Computed values

With DFT (PBEsol), we obtain for a substitutional Nb impurity at the Sc site (NbSc) in rock salt ScS in Fm-3m, no. 225 (on 1 of 16 sublattice sites) a density of states within about 0.4 eV of the Fermi level of 0.557 states/eV per atom. With r2SCAN meta-GGA, we obtain for Ga substituting for Pt in L10 CoPt in P4/mmm (1 in 16) a density of states within about 0.4 eV of the Fermi level of 0.800 states/eV per atom, a spin polarisation near the Fermi level of -64.76 %, a net spin moment of the cell of 38.44 μB and a largest spin moment on one atom of 2.185 μB. Calculations on a neutral Ni vacancy (site 1 of 3) in Ru2CoNi3Al6 in P3m1 (36-atom cell) with r²SCAN+rVV10 yield a density of states within about 0.4 eV of the Fermi level of 0.398 states/eV per atom. With DFT (PBEsol), we obtain for neutral C on the Al site (CAl) (15-fold site) in Al2CrTa3C2 in P3m1, no. 156 (32 atoms per supercell) a density of states within about 0.4 eV of the Fermi level of 0.487 states/eV per atom. With r2SCAN meta-GGA, we obtain for Ti4C3As in P63/mmc a density of states within about 0.4 eV of the Fermi level of 0.338 states/eV per atom. With DFT (PBEsol), we obtain for CuAg2Li3 in Amm2, no. 38 a density of states within about 0.4 eV of the Fermi level of 0.310 states/eV per atom. With SOGGA, we obtain for a substitutional Gd impurity at the Ti site (GdTi) in CsCl-type RuTi (on 1 of 16 sublattice sites) a density of states within about 0.4 eV of the Fermi level of 0.308 states/eV per atom, a spin polarisation near the Fermi level of -2.60 %, a net spin moment of the cell of 7.043 μB and a largest spin moment on one atom of 6.774 μB. With HISS, we obtain for a substitutional In impurity at the Al site (InAl) in AlZn3 in I4/mmm, no. 139 (on 1 of 8 sublattice sites) a density of states within about 0.4 eV of the Fermi level of 0.277 states/eV per atom. With r2SCAN meta-GGA, we obtain for a substitutional N impurity at the C site (NC) in NbTi4C4 in I4/m, no. 87 (on 1 of 16 sublattice sites) a density of states within about 0.4 eV of the Fermi level of 0.361 states/eV per atom. Calculations on a neutral Se vacancy (site 1 of 3) in La8As3Se5 in R-3m (32-atom cell) with DFT-LDA yield a density of states within about 0.4 eV of the Fermi level of 0.467 states/eV per atom. With DFT (PBEsol), we obtain for Bi substituting for Ge (8-fold site) in La2ScRh4Ge3 in C222 (1 in 9) a density of states within about 0.4 eV of the Fermi level of 0.588 states/eV per atom. Calculations on BaNi3Ge2 in P63/mmc with HSEsol yield a density of states within about 0.4 eV of the Fermi level of 0.460 states/eV per atom. With r2SCAN meta-GGA, we obtain for the neutral Cu interstitial (Cu_{i}) in Si4C in Imm2, no. 44 (30 atoms per supercell) a density of states within about 0.4 eV of the Fermi level of 0.112 states/eV per atom. Calculations on substitutional Si (SiPd) in Pd in Fm-3m, no. 225 (on 1 of 27 sublattice sites) with HISS yield a density of states within about 0.4 eV of the Fermi level of 1.050 states/eV per atom. With DFT (PBEsol), we obtain for NiCu4Co3 in Pm, no. 6 a density of states within about 0.4 eV of the Fermi level of 0.987 states/eV per atom, a spin polarisation near the Fermi level of -63.04 %, a largest spin moment on one atom of 1.675 μB and an energy of mixing from Co3Ni5 and Co3Cu5 in the P2/m structure of 16.68 meV/atom. Calculations on a neutral In vacancy (next to 3 In and 6 Ni) in RhNi5In3Sn3 in Pmm2 (24-atom cell) with HSE06 hybrid DFT yield a density of states within about 0.4 eV of the Fermi level of 0.390 states/eV per atom. Calculations on PtPd3Ge2 in C2/c, no. 15 with HSE06 hybrid DFT yield a density of states within about 0.4 eV of the Fermi level of 0.158 states/eV per atom. With LDA+U, we obtain for a substitutional Co impurity at the Mg site (CoMg) in FeMg2O4 in I41/amd, no. 141 (on 1 of 8 sublattice sites) a density of states within about 0.4 eV of the Fermi level of 0.350 states/eV per atom, a spin polarisation near the Fermi level of 89.70 %, a net spin moment of the cell of 19 μB and a largest spin moment on one atom of 4.136 μB. Calculations on neutral In on the Zr site (InZr) in InZr4Ge in P4/mcc, no. 124 (24 atoms per supercell) with DFT (PBEsol) yield a density of states within about 0.4 eV of the Fermi level of 0.800 states/eV per atom. With r²SCAN+rVV10, we obtain for a substitutional Ge impurity at the S site (GeS) (site 1 of 2) in TaS2 in R-3m, no. 166 (Ge doping level: 25%) a density of states within about 0.4 eV of the Fermi level of 0.469 states/eV per atom. With r2SCAN meta-GGA, we obtain for O substituting for B in Pt3B in P6322 (1 in 6) a density of states within about 0.4 eV of the Fermi level of 0.549 states/eV per atom. With r²SCAN-L, we obtain for HfBaP2 in R-3m, no. 166 a density of states within about 0.4 eV of the Fermi level of 0.162 states/eV per atom. Calculations on Zr3CN in R3m with DFT (PBEsol) (remark: doubtful: the average over energy may be far from the value at the Fermi level itself, and can even change the other way) yield a density of states within about 0.4 eV of the Fermi level of 0.546 states/eV per atom. With HSE06 hybrid DFT, we obtain for a substitutional Zn impurity at the Mn site (ZnMn) in Mn2SrBaO5 in P4/mmm, no. 123 (on 1 of 8 sublattice sites) (remark: not the ground state) a density of states within about 0.4 eV of the Fermi level of 0.095 states/eV per atom, a spin polarisation near the Fermi level of 100 %, a net spin moment of the cell of 27 μB and a largest spin moment on one atom of 3.496 μB. Calculations on a substitutional Nb impurity at the vanadium site (Nb_{V}) (12-fold site) in V5Sb4 in I4/m, no. 87 (on 1 of 15 sublattice sites) with DFT-LDA yield a density of states within about 0.4 eV of the Fermi level of 0.766 states/eV per atom. Calculations on Mo2TiSi6 in C222, no. 21 with DFT-LDA yield a density of states within about 0.4 eV of the Fermi level of 0.359 states/eV per atom. With HSE12, we obtain for AuW3 in Pm-3n, no. 223 a density of states within about 0.4 eV of the Fermi level of 0.487 states/eV per atom. With SCAN, we obtain for a substitutional Pt impurity at the Ni site (PtNi) in Ni2HfSi2 in I4/mmm, no. 139 (on 1 of 10 sublattice sites) a density of states within about 0.4 eV of the Fermi level of 0.520 states/eV per atom. With r²SCAN+D3(BJ)-ATM, we obtain for Zr3MgC2 in P63/mmc, no. 194 a density of states within about 0.4 eV of the Fermi level of 0.515 states/eV per atom. Calculations on a neutral Y-on-Mg antisite (next to 10 Mg, 1 Mn and 1 Y) in Mg14YMn in P-6m2 (32-atom cell) with HSE03 yield a density of states within about 0.4 eV of the Fermi level of 0.455 states/eV per atom, a spin polarisation near the Fermi level of -4.32 %, a net spin moment of the cell of 9.038 μB and a largest spin moment on one atom of 4.596 μB. Calculations on a neutral vacant Ba site (VBa) in NbBaAs in P4/nmm, no. 129 (24 atoms per supercell) with r2SCAN meta-GGA yield a density of states within about 0.4 eV of the Fermi level of 0.445 states/eV per atom. Calculations on a substitutional Li impurity at the Mg site (LiMg) (next to 1 Au, 8 Mg and 3 Pt) in Au2Pt2Mg7 in Imm2, no. 44 (Li doping level: 7.14%) with optB88-vdW yield a density of states within about 0.4 eV of the Fermi level of 0.330 states/eV per atom.